Task: estimate the DFT-r2SCAN result for a (001) slab of Pt₂NiCu₃ (about 11 Å thick (on the ordered crystal's own axes)).
Answer: work function φ 5.27 eV

Task: estimate the DFT-HSE06 result for the (1 0 0) surface plane of KMnTe₂ in I4̄m2 (6.4 Å film).
Answer: work function φ 4.19 eV